{"formula": "TlBiSe₂", "sg": "Fd3̄m", "xc": "r²SCAN+rVV10", "remark": "without spin-orbit coupling", "calculated bandgap energy [eV]": 0.23}
{"formula": "LiBe₂AlP₂Se", "sg": "P6₃", "xc": "r2SCAN", "calculated bandgap energy [eV]": 2.29}
{"formula": "Mg₂TiO₃(SeO₃)", "sg": "R3̄", "case": "ISPIN = 1", "xc": "r²SCAN+rVV10", "calculated bandgap energy [eV]": 3.61}
{"formula": "LiAlH₄", "sg": "P2₁2₁2", "xc": "r2SCAN", "calculated bandgap energy [eV]": 3.81}
{"formula": "Mo3Mn3C", "sg": "Fd-3m", "xc": "r2SCAN", "calculated bandgap energy [eV]": 0.00}
{"formula": "FeGaN₂", "sg": "I4̄2d", "xc": "HSE06", "calculated bandgap energy [eV]": 3.14}
{"formula": "Ti2P4TeSe11", "sg": "P1", "xc": "r²SCANh", "calculated bandgap energy [eV]": 1.80}
{"formula": "ScF₃", "sg": "Pnma", "xc": "HSE06", "calculated bandgap energy [eV]": 8.34}
{"formula": "NiGe₂O₅", "sg": "P1̄", "xc": "HSE06", "calculated bandgap energy [eV]": 4.22}
{"formula": "Ba₃ZrO₅", "sg": "C2/m", "xc": "r2SCAN", "calculated bandgap energy [eV]": 3.24}
{"formula": "CaI₂", "sg": "P4₂/mnm", "experiment": "CaI2 (P-3m1): band gap 6.0 eV", "xc": "HSE06", "calculated bandgap energy [eV]": 4.42}
{"formula": "Zn₅O₄", "sg": "I4̄", "xc": "r²SCAN+rVV10", "calculated bandgap energy [eV]": 2.40}